Relaxed structures from a DFT study of Al on Ge's site in Ge4SeS3 (P-1)

They can include metastable forms and reference structures, such as a clean host or a free molecule. Learned potentials proposed many of the starting structures, and made any amorphous part.

A periodic cell (AlGe71S54Se18, charge +1), relaxed in r2SCAN+rVV10:
144
Lattice="6.8548 8.5378 -10.6638 6.9353 8.5062 10.6651 10.3842 -8.4173 -10.6642" pbc="T T T"
Se 17.807 0.814 -17.554
Ge 14.569 1.174 -17.395
Ge 13.07 4.739 -14.646
Ge 18.828 4.757 -14.607
Ge 14.423 -0.894 -14.391
Ge 16.509 1.706 -14.363
Se 13.204 2.227 -14.387
S 15.447 5.084 -14.344
S 21.204 5.151 -14.337
S 16.687 -0.592 -13.558
S 12.58 5.065 -12.277
S 18.337 5.105 -12.255
S 11.466 -3.394 -12.225
S 13.645 -0.529 -12.157
S 10.297 2.248 -12.25
S 15.994 2.375 -12.123
Ge 11.282 -0.965 -11.951
Ge 10.192 4.666 -11.98
Ge 15.921 4.787 -11.968
Ge 13.601 1.913 -11.886
Ge 12.521 7.476 -11.929
Ge 18.296 7.52 -11.918
Ge 15.033 -1.536 -9.494
Ge 10.484 -7.336 -9.39
Ge 12.81 -4.515 -9.372
Ge 9.292 -1.671 -9.422
Ge 11.608 1.156 -9.357
Ge 17.297 1.223 -9.432
Ge 8.132 3.982 -9.409
Ge 13.88 4.034 -9.414
Ge 19.681 4.049 -9.423
Ge 16.217 6.843 -9.367
Ge 22.014 6.864 -9.354
Ge 10.455 6.792 -9.347
S 10.435 -4.919 -9.054
S 12.714 -2.068 -9.132
S 9.227 0.745 -9.057
S 11.513 3.577 -9.082
S 17.289 3.603 -9.109
S 8.069 6.397 -9.064
S 13.831 6.45 -9.055
S 19.628 6.458 -9.064
S 10.325 9.21 -9.079
S 16.119 9.261 -9.096
S 21.897 9.284 -9.095
S 14.935 0.848 -9.04
S 7.557 -4.953 -7.019
Se 15.52 -2.002 -7.032
S 6.357 0.709 -7.018
S 12.125 0.729 -6.998
S 5.205 6.361 -6.996
S 10.975 6.383 -6.99
S 16.763 6.41 -7.016
Se 9.789 -2.075 -6.942
Se 8.61 3.584 -6.922
Se 14.371 3.65 -6.926
Se 20.155 3.649 -6.936
Se 13.192 9.299 -6.935
Se 18.982 9.299 -6.938
Ge 9.918 -4.599 -6.689
Ge 6.472 -1.698 -6.744
Ge 12.297 -1.676 -6.736
Ge 8.729 1.055 -6.693
Ge 14.482 1.127 -6.655
Ge 5.348 3.955 -6.724
Ge 11.122 3.975 -6.713
Ge 16.888 4.008 -6.719
Ge 7.578 6.705 -6.71
Ge 13.344 6.77 -6.688
Ge 19.129 6.785 -6.696
Ge 9.942 9.625 -6.715
Ge 15.698 9.719 -6.741
Ge 8.448 -1.047 -3.973
Ge 14.193 -0.978 -3.951
Ge 5.038 1.86 -3.966
Ge 10.827 1.876 -3.988
Ge 16.584 1.943 -3.975
Ge 13.057 4.661 -3.964
Ge 15.446 7.574 -3.999
Ge 17.642 10.346 -3.956
Ge 14.249 13.233 -3.989
Ge 7.285 4.606 -3.924
Ge 18.823 4.721 -3.918
Ge 9.666 7.535 -3.93
Ge 11.862 10.327 -3.941
Se 5.175 -0.663 -3.759
Se 16.716 -0.592 -3.797
Se 14.371 10.714 -3.751
Se 10.959 -0.648 -3.746
S 7.413 2.198 -3.676
S 13.191 2.257 -3.673
S 18.954 2.305 -3.663
Se 4.027 5 -3.654
Se 9.796 5.009 -3.729
Se 15.568 5.05 -3.745
S 12.03 7.92 -3.664
S 17.809 7.941 -3.659
S 16.619 13.581 -3.678
Se 8.604 10.643 -3.643
S 2.26 -0.648 -1.611
S 8.044 -0.647 -1.599
S 13.816 -0.577 -1.585
S 4.529 2.145 -1.588
S 10.335 2.19 -1.614
S 16.096 2.239 -1.611
S 12.661 5.063 -1.587
S 14.943 7.9 -1.637
S 11.486 10.753 -1.562
S 13.749 13.559 -1.632
S 6.911 4.805 -1.488
S 9.36 7.859 -1.496
Ge 2.134 1.762 -1.316
Ge 7.947 1.765 -1.314
Ge 13.713 1.843 -1.309
Ge 10.308 4.593 -1.255
Ge 16.033 4.656 -1.252
Ge 12.579 7.488 -1.308
Ge 14.866 10.313 -1.265
Ge 11.366 13.177 -1.32
Ge 13.676 15.973 -1.303
Ge 4.474 4.529 -1.184
Ge 9.144 10.311 -1.169
Al 7.342 6.968 -0.964
Ge 10.543 6.867 1.141
Ge 5.839 1.102 1.24
Ge 11.645 1.147 1.241
Ge 8.158 3.867 1.202
Ge 13.972 3.97 1.293
S 8.06 6.405 1.302
Ge 12.816 9.656 1.291
S 5.787 3.527 1.58
S 11.587 3.565 1.58
S 13.851 6.397 1.562
S 10.424 9.254 1.58
S 12.693 12.069 1.579
S 8.681 3.588 3.579
S 7.506 9.215 3.565
S 2.952 3.493 3.65
Se 10.887 6.436 3.654
Ge 7.609 6.843 3.812
Ge 5.314 3.879 3.945
Ge 11.05 3.925 3.924
Ge 9.89 9.545 3.939
Ge 9.607 7.442 6.694

A periodic cell (AlGe71S54Se18, atomic moments summing to 0.5 μB), relaxed in r2SCAN+rVV10:
144
Lattice="6.8548 8.5378 -10.6638 6.9353 8.5062 10.6651 10.3842 -8.4173 -10.6642" pbc="T T T"
Se 17.813 0.82 -17.586
Ge 14.556 1.176 -17.38
Ge 14.235 -0.906 -14.605
Ge 16.466 1.874 -14.584
Ge 13.079 4.743 -14.635
Ge 18.847 4.78 -14.637
Se 14.381 -3.431 -14.388
Se 13.209 2.217 -14.39
Se 18.979 2.253 -14.391
S 15.445 5.109 -14.325
S 21.217 5.142 -14.332
S 16.591 -0.523 -14.218
S 13.741 -0.581 -12.252
S 12.586 5.066 -12.269
S 18.358 5.101 -12.271
S 11.472 -3.408 -12.247
S 10.297 2.246 -12.243
S 16.068 2.286 -12.228
Ge 11.357 -0.988 -11.952
Ge 10.196 4.669 -11.971
Ge 15.968 4.709 -11.96
Ge 13.692 1.842 -11.9
Ge 12.53 7.483 -11.907
Ge 18.301 7.517 -11.914
Ge 15.112 -1.607 -9.519
Ge 17.376 1.133 -9.454
Ge 10.474 -7.328 -9.411
Ge 12.811 -4.504 -9.376
Ge 9.303 -1.679 -9.418
Ge 11.625 1.145 -9.366
Ge 8.125 3.974 -9.414
Ge 13.89 4.006 -9.423
Ge 19.663 4.026 -9.432
Ge 10.449 6.79 -9.357
Ge 16.222 6.818 -9.365
Ge 21.994 6.849 -9.359
S 10.419 -4.909 -9.066
S 12.714 -2.084 -9.126
S 9.242 0.74 -9.06
S 15.004 0.782 -9.09
S 11.52 3.565 -9.084
S 17.293 3.58 -9.123
S 8.059 6.392 -9.061
S 13.832 6.42 -9.064
S 19.607 6.447 -9.069
S 10.346 9.211 -9.082
S 16.123 9.238 -9.082
S 21.891 9.271 -9.081
S 7.561 -4.956 -7.001
S 6.386 0.696 -7.005
S 12.162 0.721 -7.017
S 5.201 6.349 -7.001
S 10.974 6.382 -6.999
S 16.753 6.394 -7.013
Se 9.805 -2.065 -6.938
Se 8.608 3.587 -6.924
Se 14.386 3.612 -6.94
Se 20.15 3.64 -6.943
Se 13.206 9.269 -6.927
Se 18.98 9.295 -6.924
Ge 12.323 -1.686 -6.757
Ge 16.9 3.984 -6.755
Ge 9.932 -4.589 -6.702
Ge 6.539 -1.709 -6.716
Ge 8.751 1.059 -6.694
Ge 14.528 1.086 -6.713
Ge 5.34 3.941 -6.723
Ge 11.119 3.977 -6.718
Ge 7.571 6.71 -6.697
Ge 13.344 6.745 -6.698
Ge 19.117 6.765 -6.705
Ge 9.942 9.633 -6.719
Ge 15.718 9.645 -6.715
Ge 14.222 -0.991 -3.956
Ge 5.049 1.862 -3.961
Ge 10.823 1.887 -3.965
Ge 16.595 1.916 -3.971
Ge 15.41 7.564 -3.964
Ge 14.237 13.22 -3.968
Ge 8.453 -1.027 -3.949
Ge 7.269 4.621 -3.927
Ge 13.04 4.656 -3.944
Ge 18.808 4.686 -3.948
Ge 9.639 7.546 -3.938
Ge 11.858 10.312 -3.939
Ge 17.634 10.337 -3.943
Se 5.19 -0.662 -3.73
Se 10.962 -0.636 -3.737
S 13.19 2.252 -3.662
S 18.961 2.281 -3.661
Se 9.772 5.021 -3.708
Se 15.548 5.039 -3.734
Se 14.368 10.692 -3.73
S 16.607 13.586 -3.66
S 7.417 2.22 -3.646
S 12.004 7.907 -3.639
S 17.775 7.934 -3.649
S 2.272 -0.642 -1.579
S 8.05 -0.617 -1.578
S 13.819 -0.581 -1.587
S 4.551 2.184 -1.593
S 10.337 2.2 -1.596
S 16.103 2.241 -1.605
S 12.649 5.065 -1.574
S 9.13 7.883 -1.556
S 14.921 7.89 -1.6
S 11.453 10.73 -1.572
S 13.748 13.547 -1.603
S 6.844 5.043 -1.542
Al 6.875 7.357 -1.374
Ge 2.162 1.778 -1.302
Ge 7.949 1.799 -1.29
Ge 13.717 1.838 -1.305
Ge 12.54 7.486 -1.285
Ge 11.358 13.153 -1.308
Ge 13.688 15.966 -1.251
Ge 4.471 4.596 -1.239
Ge 10.284 4.613 -1.226
Ge 16.038 4.657 -1.246
Ge 9.08 10.308 -1.241
Ge 14.86 10.309 -1.244
Ge 5.866 1.112 1.247
Ge 11.642 1.138 1.252
Ge 8.21 3.913 1.302
Ge 13.975 3.959 1.308
Ge 10.485 6.781 1.25
Ge 12.796 9.615 1.304
S 5.816 3.527 1.596
S 11.585 3.558 1.606
S 8.118 6.331 1.568
S 13.867 6.381 1.583
S 10.412 9.204 1.594
S 12.688 12.037 1.58
S 2.949 3.5 3.647
S 7.542 9.155 3.592
S 8.725 3.51 3.662
Se 5.196 6.391 3.659
Se 10.965 6.41 3.737
Ge 7.694 6.766 3.932
Ge 9.898 9.527 3.948
Ge 5.317 3.873 3.952
Ge 11.091 3.884 3.97
Ge 9.613 7.454 6.718
Se 6.351 7.806 6.92

A periodic cell (AlGe31S24Se8, charge +1), relaxed in HSE06:
64
Lattice="2.3529 -11.3034 -0.0003 -11.5463 -0.0593 -0.0006 -3.515 2.8268 -10.6645" pbc="T T T"
Ge -6.865 -7.413 -9.376
Ge -1.082 -7.403 -9.425
Ge -10.298 -4.619 -9.357
Ge -8.095 -1.775 -9.397
Ge -2.223 -1.765 -9.411
Ge -11.479 1.04 -9.375
Ge -5.843 1.069 -9.428
Ge -4.497 -4.684 -9.303
S -3.459 -7.87 -9.091
S -9.229 -7.838 -9.077
S -12.687 -5.048 -9.081
S -4.61 -2.255 -9.12
S -10.452 -2.201 -9.062
S -13.859 0.612 -9.11
S -8.155 0.667 -9.066
S -6.907 -5.007 -9.005
S -5.181 0.593 -7.19
Se -0.58 -7.774 -6.963
S -9.797 -5.013 -7.009
S -3.966 -5.038 -6.97
S -10.973 0.622 -7.018
Se -6.369 -7.785 -6.909
Se -7.562 -2.125 -6.923
Se -1.787 -2.126 -6.905
Ge -5.048 -1.775 -6.767
Ge -2.813 0.991 -6.781
Ge -9.625 -7.41 -6.721
Ge -3.851 -7.439 -6.709
Ge -1.592 -4.654 -6.722
Ge -7.434 -4.646 -6.658
Ge -10.827 -1.775 -6.7
Ge -8.615 0.995 -6.691
Ge -4.294 -9.544 -4.09
S -1.848 -9.199 -4.117
Ge -9.885 -9.505 -4.021
Ge -1.881 -6.775 -3.956
Ge -8.936 -1.131 -3.968
Ge -7.587 -6.74 -3.912
Ge -11.138 -3.858 -3.927
Se -10.904 -6.38 -3.771
Ge -5.199 -3.849 -3.819
Ge -3.126 -1.076 -3.845
Se -6.423 -0.742 -3.801
Se -12.172 -0.721 -3.688
S -7.538 -9.159 -3.649
Se -5.043 -6.389 -3.638
S -8.776 -3.503 -3.617
S -2.896 -3.4 -3.287
Al -1.197 -9.331 -1.968
S -4.63 -9.312 -1.674
S 1.05 -9.055 -1.653
S -8.039 -6.322 -1.57
S -9.27 -0.67 -1.592
S -2.029 -7.172 -1.517
S -5.836 -3.418 -1.541
S 0.035 -3.423 -1.487
S -3.673 -0.284 -1.526
Ge -7.007 -9.583 -1.305
Ge -10.422 -6.71 -1.284
Ge -8.185 -3.899 -1.267
Ge -6.012 -0.96 -1.29
Ge -4.457 -6.981 -1.19
Ge -11.609 -1.058 -1.202
Ge -2.204 -3.829 -0.913

A periodic cell (AlGe31S24Se8, net moment 1 μB), relaxed in HSE06:
64
Lattice="2.3529 -11.3034 -0.0003 -11.5463 -0.0593 -0.0006 -3.515 2.8268 -10.6645" pbc="T T T"
Ge -6.831 -7.348 -9.555
Ge -4.577 -4.637 -9.481
Ge -1.043 -7.409 -9.416
Ge -10.296 -4.634 -9.362
Ge -8.041 -1.774 -9.418
Ge -2.271 -1.753 -9.423
Ge -11.465 1.029 -9.383
Ge -5.675 1.005 -9.37
S -9.226 -7.858 -9.122
S -3.417 -7.868 -9.128
S -12.671 -5.049 -9.068
S -6.941 -4.977 -9.106
S -10.41 -2.214 -9.077
S -4.641 -2.189 -9.118
S -13.855 0.608 -9.089
S -8.075 0.637 -9.08
S -4.006 -5.029 -7.116
Se -6.341 -7.785 -7.047
S -9.754 -5.049 -7.026
S -10.94 0.628 -7.036
S -5.148 0.633 -7.021
Se -0.565 -7.784 -6.924
Se -7.533 -2.147 -6.939
Se -1.773 -2.123 -6.936
Ge -9.588 -7.451 -6.756
Ge -3.845 -7.406 -6.769
Ge -5.014 -1.772 -6.752
Ge -7.388 -4.675 -6.72
Ge -1.657 -4.657 -6.727
Ge -10.804 -1.772 -6.725
Ge -8.569 1.007 -6.737
Ge -2.775 0.993 -6.732
Ge -11.1 -3.89 -3.957
Ge -5.321 -3.853 -3.961
Ge -8.865 -1.113 -3.955
Ge -9.948 -9.531 -3.918
Ge -4.106 -9.505 -3.907
Ge -7.715 -6.766 -3.949
Ge -1.916 -6.781 -3.894
Ge -3.094 -1.097 -3.927
Se -10.955 -6.42 -3.718
Se -5.198 -6.38 -3.749
S -8.73 -3.515 -3.658
Se -12.132 -0.755 -3.718
Se -6.35 -0.728 -3.718
S -7.58 -9.157 -3.635
S -2.953 -3.498 -3.643
S -1.777 -9.143 -3.422
S -4.667 -9.154 -1.577
S -8.093 -6.328 -1.587
S -2.331 -6.296 -1.563
S -5.813 -3.521 -1.598
S -0.024 -3.499 -1.596
S -9.257 -0.687 -1.594
S 1.159 -9.126 -1.527
S -3.485 -0.703 -1.534
Ge -7.035 -9.569 -1.282
Ge -4.713 -6.729 -1.259
Ge -8.203 -3.91 -1.31
Ge -2.421 -3.884 -1.289
Al -1.082 -9.697 -1.223
Ge -10.458 -6.762 -1.233
Ge -11.612 -1.148 -1.237
Ge -5.863 -1.118 -1.239

A periodic cell (AlGe31S24Se8, charge -1), relaxed in HSE06 with forces of up to 0.11 eV/Å left:
64
Lattice="2.3529 -11.3034 -0.0003 -11.5463 -0.0593 -0.0006 -3.515 2.8268 -10.6645" pbc="T T T"
Ge -6.681 -7.078 -10.217
Ge -4.507 -4.55 -9.449
Ge -8.047 -1.761 -9.404
Ge -2.285 -1.698 -9.391
Ge -11.584 1.161 -9.393
Ge -1.08 -7.454 -9.339
Ge -10.298 -4.652 -9.344
Ge -5.744 1.037 -9.346
S -6.86 -4.89 -9.244
S -3.501 -7.866 -9.073
S -9.547 -7.834 -9.147
S -12.672 -5.06 -9.069
S -10.415 -2.223 -9.081
S -4.641 -2.133 -9.094
S -13.964 0.624 -9.06
S -8.127 0.624 -9.072
S -4.03 -5.011 -7.079
S -11.01 0.672 -7.053
Se -6.443 -7.761 -7.029
S -9.734 -5.076 -7.039
S -5.237 0.63 -6.997
Se -7.542 -2.207 -6.944
Se -1.779 -2.117 -6.926
Se -0.707 -7.759 -6.847
Ge -9.674 -7.508 -6.834
Ge -7.355 -4.773 -6.837
Ge -3.991 -7.425 -6.72
Ge -1.67 -4.668 -6.738
Ge -5.05 -1.768 -6.731
Ge -10.818 -1.714 -6.743
Ge -2.874 1.01 -6.702
Ge -8.647 1.089 -6.719
Ge -7.668 -6.83 -3.989
Ge -1.922 -6.753 -3.959
Ge -11.093 -3.884 -3.964
Ge -5.314 -3.899 -3.967
Ge -8.876 -1.114 -3.97
Ge -3.095 -1.107 -3.953
Ge -9.937 -9.522 -3.889
Ge -4.115 -9.522 -3.928
Se -6.351 -0.747 -3.755
Se -10.955 -6.411 -3.74
Se -5.162 -6.425 -3.71
S -8.733 -3.515 -3.654
S -2.956 -3.513 -3.656
Se -12.132 -0.757 -3.73
S -7.563 -9.195 -3.549
S -1.796 -9.143 -3.542
S -8.092 -6.345 -1.616
S -2.299 -6.298 -1.585
S -5.797 -3.567 -1.611
S -0.031 -3.492 -1.608
S -9.269 -0.711 -1.584
S -3.476 -0.715 -1.595
S -4.617 -9.162 -1.509
S 1.088 -9.114 -1.531
Al -1.193 -9.638 -1.291
Ge -10.462 -6.754 -1.255
Ge -8.201 -3.939 -1.306
Ge -2.419 -3.885 -1.298
Ge -5.838 -1.164 -1.28
Ge -7.034 -9.626 -1.166
Ge -4.664 -6.688 -1.205
Ge -11.644 -1.144 -1.246

A periodic cell (AlGe31S24Se8, charge +1), relaxed in DD-RSH-CAM:
64
Lattice="2.3529 -11.3034 -0.0003 -11.5463 -0.0593 -0.0006 -3.515 2.8268 -10.6645" pbc="T T T"
Ge -6.867 -7.413 -9.384
Ge -1.084 -7.403 -9.434
Ge -10.295 -4.62 -9.364
Ge -8.097 -1.775 -9.406
Ge -2.224 -1.765 -9.422
Ge -11.479 1.039 -9.383
Ge -5.843 1.071 -9.434
Ge -4.497 -4.687 -9.309
S -3.462 -7.866 -9.093
S -9.232 -7.837 -9.079
S -12.686 -5.047 -9.088
S -4.612 -2.257 -9.124
S -10.456 -2.202 -9.065
S -13.86 0.614 -9.113
S -8.157 0.67 -9.069
S -6.909 -5.004 -9.008
S -5.178 0.59 -7.192
Se -0.582 -7.773 -6.963
S -9.798 -5.013 -7.008
S -3.965 -5.034 -6.969
S -10.972 0.621 -7.018
Se -6.372 -7.782 -6.908
Se -7.565 -2.122 -6.922
Se -1.79 -2.124 -6.906
Ge -5.046 -1.778 -6.762
Ge -2.81 0.989 -6.777
Ge -9.624 -7.41 -6.715
Ge -3.85 -7.437 -6.704
Ge -1.589 -4.655 -6.72
Ge -7.434 -4.646 -6.652
Ge -10.825 -1.777 -6.696
Ge -8.613 0.994 -6.687
Ge -4.295 -9.54 -4.093
S -1.847 -9.2 -4.117
Ge -9.887 -9.505 -4.026
Ge -1.882 -6.773 -3.962
Ge -8.938 -1.13 -3.971
Ge -7.589 -6.739 -3.916
Ge -11.143 -3.858 -3.929
Se -10.901 -6.383 -3.771
Ge -5.2 -3.847 -3.822
Ge -3.128 -1.077 -3.849
Se -6.42 -0.742 -3.801
Se -12.169 -0.724 -3.688
S -7.538 -9.159 -3.649
Se -5.041 -6.39 -3.637
S -8.778 -3.503 -3.616
S -2.898 -3.399 -3.286
Al -1.197 -9.331 -1.967
S -4.629 -9.312 -1.671
S 1.05 -9.061 -1.652
S -8.037 -6.322 -1.567
S -9.268 -0.669 -1.588
S -2.023 -7.174 -1.515
S -5.835 -3.417 -1.537
S 0.035 -3.427 -1.482
S -3.669 -0.283 -1.525
Ge -7.008 -9.58 -1.298
Ge -10.422 -6.714 -1.276
Ge -8.186 -3.897 -1.261
Ge -6.009 -0.956 -1.281
Ge -4.452 -6.979 -1.18
Ge -11.608 -1.062 -1.193
Ge -2.208 -3.837 -0.904

A periodic cell (AlGe31S24Se8, net moment 1 μB), relaxed in DD-RSH-CAM:
64
Lattice="2.3529 -11.3034 -0.0003 -11.5463 -0.0593 -0.0006 -3.515 2.8268 -10.6645" pbc="T T T"
Ge -6.831 -7.343 -9.572
Ge -4.579 -4.641 -9.492
Ge -1.043 -7.41 -9.426
Ge -10.294 -4.636 -9.367
Ge -8.042 -1.774 -9.427
Ge -2.272 -1.754 -9.434
Ge -11.462 1.028 -9.39
Ge -5.672 1.002 -9.375
S -9.225 -7.858 -9.126
S -3.417 -7.87 -9.131
S -12.672 -5.048 -9.072
S -6.945 -4.973 -9.11
S -10.412 -2.215 -9.08
S -4.644 -2.191 -9.123
S -13.855 0.609 -9.096
S -8.075 0.639 -9.085
Se -6.342 -7.782 -7.056
S -4.008 -5.032 -7.121
S -9.754 -5.05 -7.024
S -10.939 0.627 -7.036
S -5.147 0.632 -7.02
Se -0.566 -7.782 -6.924
Se -7.536 -2.144 -6.939
Se -1.777 -2.121 -6.937
Ge -9.585 -7.452 -6.752
Ge -3.842 -7.409 -6.765
Ge -7.386 -4.676 -6.716
Ge -1.657 -4.659 -6.724
Ge -10.803 -1.773 -6.721
Ge -5.012 -1.775 -6.748
Ge -8.567 1.006 -6.735
Ge -2.772 0.991 -6.731
Ge -7.719 -6.764 -3.952
Ge -11.102 -3.889 -3.961
Ge -5.323 -3.851 -3.964
Ge -8.866 -1.111 -3.959
Ge -9.953 -9.531 -3.921
Ge -4.104 -9.504 -3.908
Ge -1.918 -6.782 -3.897
Ge -3.096 -1.095 -3.931
Se -10.953 -6.422 -3.717
Se -5.197 -6.382 -3.75
S -8.73 -3.514 -3.658
Se -12.129 -0.758 -3.717
Se -6.347 -0.73 -3.718
S -7.583 -9.156 -3.635
S -2.953 -3.498 -3.644
S -1.776 -9.142 -3.408
S -4.668 -9.154 -1.573
S -8.092 -6.327 -1.583
S -2.33 -6.295 -1.56
S -5.811 -3.522 -1.592
S -0.023 -3.501 -1.591
S -9.254 -0.686 -1.591
S 1.156 -9.128 -1.523
S -3.48 -0.7 -1.531
Ge -7.037 -9.567 -1.275
Ge -4.713 -6.728 -1.25
Ge -8.205 -3.907 -1.304
Ge -2.423 -3.882 -1.283
Al -1.083 -9.696 -1.205
Ge -10.458 -6.764 -1.223
Ge -11.61 -1.148 -1.228
Ge -5.859 -1.117 -1.23

A periodic cell (AlGe31S24Se8, charge -1), relaxed in DD-RSH-CAM with forces of up to 0.11 eV/Å left:
64
Lattice="2.3529 -11.3034 -0.0003 -11.5463 -0.0593 -0.0006 -3.515 2.8268 -10.6645" pbc="T T T"
Ge -6.716 -7.097 -10.172
Ge -4.519 -4.573 -9.475
Ge -1.077 -7.45 -9.355
Ge -10.302 -4.652 -9.352
Ge -8.053 -1.761 -9.418
Ge -2.294 -1.704 -9.412
Ge -5.738 1.033 -9.358
Ge -11.578 1.151 -9.403
S -6.878 -4.891 -9.237
S -3.491 -7.869 -9.077
S -9.52 -7.832 -9.143
S -12.678 -5.059 -9.077
S -10.42 -2.223 -9.085
S -4.65 -2.14 -9.102
S -13.958 0.625 -9.071
S -8.126 0.629 -9.082
Se -6.44 -7.754 -7.056
S -4.032 -5.021 -7.084
S -11.008 0.666 -7.054
S -9.74 -5.076 -7.035
S -5.231 0.625 -7
Se -0.706 -7.752 -6.851
Se -7.548 -2.196 -6.945
Se -1.787 -2.112 -6.933
Ge -9.671 -7.502 -6.82
Ge -7.36 -4.763 -6.821
Ge -3.979 -7.427 -6.72
Ge -1.675 -4.666 -6.737
Ge -5.048 -1.774 -6.733
Ge -10.821 -1.722 -6.737
Ge -2.869 1.012 -6.701
Ge -8.645 1.089 -6.724
Ge -7.67 -6.824 -3.993
Ge -1.922 -6.755 -3.96
Ge -11.094 -3.882 -3.967
Ge -5.315 -3.894 -3.97
Ge -8.876 -1.111 -3.975
Ge -3.096 -1.103 -3.957
Ge -9.934 -9.523 -3.898
Ge -4.113 -9.521 -3.931
Se -6.348 -0.749 -3.753
Se -10.952 -6.412 -3.738
Se -5.161 -6.425 -3.709
S -8.732 -3.512 -3.654
S -2.956 -3.508 -3.657
Se -12.128 -0.762 -3.728
S -7.561 -9.191 -3.557
S -1.793 -9.142 -3.528
S -8.091 -6.342 -1.612
S -2.3 -6.294 -1.582
S -5.795 -3.562 -1.602
S -0.029 -3.495 -1.601
S -9.263 -0.708 -1.581
S -3.474 -0.707 -1.592
S -4.62 -9.163 -1.501
S 1.09 -9.12 -1.534
Al -1.192 -9.637 -1.271
Ge -8.201 -3.934 -1.296
Ge -2.42 -3.882 -1.289
Ge -5.834 -1.156 -1.267
Ge -7.033 -9.619 -1.163
Ge -10.459 -6.76 -1.243
Ge -4.665 -6.69 -1.192
Ge -11.636 -1.145 -1.231
